Calculated properties

## ordered Si₀.₅Ge₀.₅ (Pmma), neutral silicon vacancy, in-plane biaxial strain of +3%, (010) orientation (pseudocubic {110}), 32-atom simulation cell, Si-rich growth conditions
LDA results
remark: doubtful: it includes the strain energy of another functional's geometry
formation energy: 3.5 eV

## WMo (Cmme), (110) surface, 6.4 Å film
LDA results
density of states within about 0.2 eV of the Fermi level: 1.016 states/eV per atom